First-principles data

Task: estimate the HSE06+D3(BJ) result for neutral Ta(Pt) (site 1 of 2) in Pt₂Se₈SnTa (space group Pm) (24-atom cell).
Answer: electronic DOS in a window of about ±0.4 eV centered on the Fermi energy 0.220 states/eV per atom